Task: estimate the r2SCAN+rVV10 result for oxygen-deficient Mg-doped rutile TiO2 (1 Ti-site Mg and 1 O vacancy in 8 f.u.) (pseudomorphic (110) film on IrO2, lowest-energy arrangement identified, monoclinic Cm, parent rutile axes, a ≤ b) (remark: this method missed its lab check; functionals disagree on whether it's polar; for one orientation of the dopants; the cell is polar, so this may be a frozen ferroelectric's response; r2SCAN+rVV10 missed a lab check of how strain shifts anatase's soft mode; undoped rutile TiO2 comes out much too soft).
Answer: soft-mode frequency along a 34 cm-1, soft-mode frequency along b 34 cm-1, soft-mode frequency along c 151 cm-1, soft-mode share of the ionic permittivity along a 0.15, soft-mode share of the ionic permittivity along b 0.15 and soft-mode share of the ionic permittivity along c 0.56